Simulation summary

1. gallium nitride, Ca–Mg defect pair (CaGa–MgGa), charge 0, spin 1, about C1 symmetry, nucleus: Ga with 4 N at 1.93 to 1.94 Å, 1.93 Å from the atom with the most spin: hybrid DFT (HSE06) quadrupole coupling eQVzz/h of ⁶⁹Ga 13.0 MHz, field-gradient asymmetry η 0.51, net spin on the atom (in its Voronoi cell) -0.007 electrons, net s spin on the atom (in its PAW sphere) -0.006 electrons, net p spin on the atom (in its PAW sphere) -0.013 electrons, net d spin on the atom (in its PAW sphere) 0.009 electrons